Simulation summary

## W2MoS3Se3, Cl substitutional on S (site 2 of 3) in a sheet, substituted fraction x = 1/9
DFT-PBEsol results
remark: doubtful
electron affinity: 3.8 eV